Computed values

According to PBE0-D3(BJ)//ωB97X-D3(BJ), the BBrI + Br channel of gas-phase BBr2I dissociation (remark: not checked against measurements) has a bond dissociation energy at 0 K of 4.16 eV.

At the r2SCAN+rVV10 level, an adatom of Cl on free-standing monolayer 1T-ZrSe2 (remark: depends on the cell's size; one charge is never the lowest in HSE06 (negative U); such values missed their lab check) shows a transition level above valence band (+1/0) of 0.06 eV, a transition level below conduction band (+1/0) of 0.78 eV and a transition level relative to the vacuum level (+1/0) of -5.93 eV.